First-principles data

## InGaZnO4 with an amorphous structure, O atom (bonded to 1 In, 1 Ga and 1 Zn; 1.58 Å from the defect) at interstitial H (charge -1; as a hydroxyl; nearest metals Zn at 2.2 Å, Ga at 2.2 Å, Ga at 2.6 Å, Zn at 2.8 Å and In at 3.1 Å)
r2SCAN meta-GGA results
remark: not checked against measurements; a learned potential made the glass; metals trap two of the electrons, and in HSE06 such forms are almost never as stable as charge +1; includes a lasting rearrangement of the glass; without the cell's charged background, about 0.2 eV higher per unit of positive charge; with the core hole its sign may differ
ΔE_B(O 1s, initial state) with respect to the pristine-film O average: 0.22 eV
initial-state O 1s core-level shift (CLS) from the same atom's binding energy in the pristine structure: -0.06 eV

## the reaction CO2* → CO* + O* on Ru(0001) precovered with 5.9 CO per nm², 1.02 nm² cell
optB88-vdW//rev-vdW-DF2 results
remark: the same calculation in rev-vdW-DF2 missed its lab check on clean surfaces' barriers; any barrier to entering the layer is left out
saddle-point energy with respect to the gaseous reactant: -0.09 eV

## SiH4 on α-cristobalite SiO2 (101) with 4.9 F per square nanometre, 0.61 intact molecules per nm²
RPBE-D3//r2SCAN+rVV10 results
remark: not checked against measurements
adsorption energy, negative when adsorption is favourable: -0.19 eV

## diamond cubic Si (space group Fd-3m), defect pair of substitutional S and substitutional Al, charge 0, spin 1/2, about Cs symmetry, nucleus: Si with 4 Si at 2.35 to 2.36 Å, 3.65 Å from the atom with the most spin, mean of 2 alike
HSE06 hybrid DFT results
remark: the isotropic part lacks core polarization
isotropic HFCC of ²⁹Si: -34.2 MHz
axial component b of the ²⁹Si hyperfine tensor (A∥ = a + 2b): -2.05 MHz

## fluorinated monoclinic HfO2(-111), with 18.3 F per nm², reaction Hf* + 4 F* + 2 CH3CN(g) → Hf vacancy + HfF4(CH3CN)2(g) at a top Hf atom (originally bonded to already come out onto the surface, 6.3 Å from its site, and has 6 F), in a rebuilt form of the surface, 1.31 nm² cell
r2SCAN+rVV10 results
remark: not checked against measurements; the surface has many rebuilt forms, and lower ones may exist; the surface is metastable, as it has a lower form
net reaction energy per atom removed: 1.46 eV